First-principles data

Task: estimate the PET-MAD-S 1.6 (machine-learned potential) result for the (010) facet of Mo3VNb [No. 63] (film 15.6 angstroms in thickness).
Answer: surface formation energy 2.9 J m⁻²

Q: What does optPBE-vdW give for the (001) surface of NbIr [P21/m] (19.5 Å film) (remark: doubtful: it includes the strain energy of another functional's geometry)?
A: The surface formation energy is 2.3 J m⁻².

Task: estimate the r2SCAN+SOC result for the (10-10) surface of Hf3PtCu2Zn3 [P-62m] (17.7 Å film) (remark: doubtful: it includes the strain energy of another functional's geometry).
Answer: surface formation energy 2.2 J m⁻²

Q: What does r2SCAN+SOC give for the (11-20) facet of MgZrO3 (magnesium zirconate) [No. 148] (film 10.7 angstroms in thickness) (remark: doubtful: it includes the strain energy of another functional's geometry)?
A: The surface formation energy is 1.7 J m⁻².

Q: What does r2SCAN+SOC give for the (100) facet of Zr3Se2 [No. 139] (film 3.7 angstroms in thickness) (remark: doubtful: it includes the strain energy of another functional's geometry)?
A: The surface formation energy is 1.6 J m⁻².

Task: estimate the HSE result for the (11-20) surface of Li2Ba2PSb [P-6m2] (4.7 Å film).
Answer: surface formation energy 0.5 J m⁻²

Task: estimate the DFT-LDA result for the (110) facet of AlN (aluminum nitride) [No. 136] (film 5.6 angstroms in thickness) (remark: doubtful: it includes the strain energy of another functional's geometry).
Answer: surface formation energy 2.6 J m⁻²

Task: estimate the SevenNet-l3i5 (machine-learned potential) result for the (11-20) surface of InAl3P2Sb2 [P3m1] (10.4 Å film).
Answer: surface formation energy 0.5 J m⁻²